Calculated properties

When the gas-phase dissociative ionization e⁻ + AlMe2(dmae) → AlMe(dmae) + CH3⁺ + 2 e⁻ (dmae: 2-dimethylaminoethoxo) is calculated with CCSD(T)//ωB97X-D3(BJ) (remark: not checked against measurements), the thermochemical threshold energy at 0 K is 13.50 eV.
When the gas-phase dissociative electron attachment e⁻ + ZrPh(OMe)3 → Zr(OMe)3 + Ph⁻ is calculated with r2SCAN-D4//ωB97X-D3(BJ) (remark: not checked against measurements), the thermochemical threshold energy at 0 K is 2.39 eV.
We ran ωB97M-V//ωB97X-D3(BJ) on the gas-phase dissociative ionization e⁻ + Ta(NMe2)5 → Ta(NMe2)4 + NMe2⁺ (rearranged) + 2 e⁻ (remark: not checked against measurements) and found that its thermochemical threshold energy at 0 K is 8.59 eV.
When the gas-phase ion-pair formation e⁻ + Ti(allyl)Cl3 → Ti(allyl)Cl2⁺ + Cl⁻ + e⁻ is calculated with CCSD(T)//ωB97X-D3(BJ) (remark: not checked against measurements; some of this molecule's thresholds have a large triples correction), the thermochemical threshold energy at 0 K is 7.64 eV.
When the gas-phase dissociative ionization e⁻ + Ti(OMe)4(NHMe2) → Ti(OMe)3(NHMe2) + OCH3⁺ (rearranged) + 2 e⁻ is calculated with ωB97M-V//ωB97X-D3(BJ) (remark: not checked against measurements), the thermochemical threshold energy at 0 K is 10.87 eV.
When the gas-phase dissociative electron attachment e⁻ + PCl2(NiPr2) → PCl(NiPr2)⁻ + Cl is calculated with B2GP-PLYP-D3(BJ)//ωB97X-D3(BJ) (remark: not checked against measurements), the thermochemical threshold energy at 0 K is 2.20 eV.
We ran CCSD(T)//ωB97X-D3(BJ) on the gas-phase dissociative ionization e⁻ + Htriaz → triaz⁺ + H + 2 e⁻ (parent molecule: 1,3-diisopropyltriazene, triaz: the neutral radical of the 1,3-diisopropyltriazenido ligand) and found that its thermochemical threshold energy at 0 K is 10.39 eV.
When the gas-phase dissociative ionization e⁻ + ZrH(iPr)3 → ZrH(iPr)2 + iPr⁺ + 2 e⁻ is calculated with B2GP-PLYP-D3(BJ)//ωB97X-D3(BJ) (remark: not checked against measurements), the thermochemical threshold energy at 0 K is 10.15 eV.
We ran CCSD(T)//ωB97X-D3(BJ) on the gas-phase ion-pair formation e⁻ + BBr3(NHMe2) → BBr3⁻ + HNMe2⁺ + e⁻ (remark: not checked against measurements) and found that its thermochemical threshold energy at 0 K is 8.92 eV.
When the gas-phase dissociative ionization e⁻ + MnCp(CO)2(OH2) → Mn(CO)2(OH2) + Cp⁺ + 2 e⁻ is calculated with r2SCAN-D4//ωB97X-D3(BJ) (remark: not checked against measurements; the double hybrid and the other functionals disagree), the thermochemical threshold energy at 0 K is 12.25 eV.
When the gas-phase dissociative ionization e⁻ + PMe2(OiPr) → PMe2 + OiPr⁺ (rearranged) + 2 e⁻ is calculated with B2GP-PLYP-D3(BJ)//ωB97X-D3(BJ) (remark: not checked against measurements), the thermochemical threshold energy at 0 K is 9.25 eV.
When the gas-phase dissociative electron attachment e⁻ + Ni(EtCp)H → NiH⁻ + EtCp is calculated with CCSD(T)//ωB97X-D3(BJ) (remark: not checked against measurements; a ground state's spin is unsure), the thermochemical threshold energy at 0 K is 2.72 eV.
When the gas-phase dissociative ionization e⁻ + Hf(NMe2) → Hf + NMe2⁺ (rearranged) + 2 e⁻ is calculated with PBE0-D3(BJ)//ωB97X-D3(BJ) (remark: not checked against measurements; an atom's spin-orbit lowering may be too small), the thermochemical threshold energy at 0 K is 9.77 eV.
We ran CCSD(T)//ωB97X-D3(BJ) on the gas-phase dissociative electron attachment e⁻ + TaEtCl3 → TaCl3 + C2H5⁻ (remark: not checked against measurements; a ground state's spin is unsure) and found that its thermochemical threshold energy at 0 K is 2.88 eV.
When the gas-phase dissociative electron attachment e⁻ + Ti(NHtBu)(OMe)3 → Ti(OMe)3⁻ + NHtBu is calculated with B2GP-PLYP-D3(BJ)//ωB97X-D3(BJ) (remark: not checked against measurements), the thermochemical threshold energy at 0 K is 3.46 eV.
We ran r2SCAN-D4//ωB97X-D3(BJ) on the gas-phase dissociative ionization e⁻ + CoCp(CO)(SMe2) → Co(CO)(SMe2)⁺ + Cp + 2 e⁻ (remark: not checked against measurements; a ground state's spin is unsure) and found that its thermochemical threshold energy at 0 K is 9.52 eV.
We ran B2GP-PLYP-D3(BJ)//ωB97X-D3(BJ) on the gas-phase dissociative ionization e⁻ + Pt(CO)3(PMe3) → Pt(CO)3 + PMe3⁺ + 2 e⁻ (remark: not checked against measurements) and found that its thermochemical threshold energy at 0 K is 9.13 eV.
When the gas-phase ion-pair formation e⁻ + Mg(OH)(dmap) → Mg(dmap)⁺ + OH⁻ + e⁻ (dmap: 1-dimethylamino-2-propoxo) is calculated with B2GP-PLYP-D3(BJ)//ωB97X-D3(BJ) (remark: not checked against measurements), the thermochemical threshold energy at 0 K is 9.01 eV.
When the gas-phase dissociative electron attachment e⁻ + CoEt(CO)4 → CoEt(CO)3⁻ (rearranged) + CO is calculated with ωB97M-V//ωB97X-D3(BJ) (remark: not checked against measurements; the double hybrid and the other functionals disagree), the thermochemical threshold energy at 0 K is -0.36 eV.
We ran r2SCAN-D4//ωB97X-D3(BJ) on the gas-phase dissociative ionization e⁻ + SiF3(iPr-amd) → SiF3⁺ + iPr-amd + 2 e⁻ (iPr-amd: N,N'-diisopropylacetamidinato) (remark: not checked against measurements) and found that its thermochemical threshold energy at 0 K is 13.72 eV.
When the gas-phase dissociative ionization e⁻ + TaCl2(NMe2) → TaCl2 + NMe2⁺ (rearranged) + 2 e⁻ is calculated with PBE0-D3(BJ)//ωB97X-D3(BJ) (remark: not checked against measurements; a ground state's spin is unsure), the thermochemical threshold energy at 0 K is 9.77 eV.
When the gas-phase dissociative electron attachment e⁻ + ScCl3(SMe2) → ScCl2(SMe2) + Cl⁻ is calculated with CCSD(T)//ωB97X-D3(BJ) (remark: not checked against measurements), the thermochemical threshold energy at 0 K is 2.01 eV.
We ran ωB97M-V//ωB97X-D3(BJ) on the gas-phase dissociative ionization e⁻ + ScEt2(NH2) → ScEt2⁺ (rearranged) + NH2 + 2 e⁻ (remark: not checked against measurements) and found that its thermochemical threshold energy at 0 K is 9.71 eV.
When the gas-phase dissociative ionization e⁻ + PMe2(SiMe3) → PMe2⁺ + SiMe3 + 2 e⁻ is calculated with PBE0-D3(BJ)//ωB97X-D3(BJ) (remark: not checked against measurements), the thermochemical threshold energy at 0 K is 10.94 eV.